Computed values

crystal	space group	case	functional	remark	result
GeSnSTe	C2/m	-	SevenNet-l3i5 (machine-learned potential)	-	bulk modulus K 47 GPa
triclinic Al2Cu2S2TeSe	#1	-	SevenNet-0 (machine-learned potential)	-	speed of sound (shear waves, polycrystal) 2.272 km s⁻¹; Debye temperature ΘD from the average sound velocity 272.6 K
VSCl	C2/m	-	TM	doubtful: it includes the strain energy of another functional's geometry	heat of formation -1.20 eV/atom
cubic Rb2SCl6	#225	-0.5% uniaxial strain along [111]	DFT-PBEsol	-	strain energy 0.101 meV atom⁻¹; longitudinal stress in uniaxial tension (+) or compression (−) -0.124 GPa
trigonal TiLi2F6	#162	+3.38% shear strain between [0001] and [1-100]	HSE06+BSE	-	Eb^exc of the direct-exciton ground state 3.277 eV; E_opt (first bright exciton) 4.797 eV; index of refraction n at a wavelength of 589 nm accounting for electron-hole attraction 1.666
cubic ZnBa2SbO6	#225	-	DFT-r2SCAN	-	ρ 6.742 g/cm³; mean distance to the closest neighbouring atom 2.183 Å; length of lattice vector a 8.191 Å; average distance from the Zn site to its 6 nearest neighbors 2.105 Å
Ti6AgIn	Pm-3	-	SevenNet-l3i5 (machine-learned potential)	-	bulk modulus K 108 GPa
trigonal Sm2O2S	#164	-	DFT-PBEsol	-	DOS within ~0.2 eV of EF 2.988 states/eV per atom; spin polarization near EF 100 %; maximum atom-resolved spin moment 4.980 Bohr magnetons